{"formula": "Rb3ZrF7", "sg": "Cm", "xc": "r²SCAN", "energy separation between the two highest valence bands [eV]": 0.01}
{"formula": "Gd2SiI2", "sg": "P-3m1", "xc": "r2SCAN+rVV10", "Bader volume averaged over Gd sites [Å³]": 18.9, "Bader volume averaged over Si sites [Å³]": 34.5, "Bader volume averaged over I sites [Å³]": 46.5}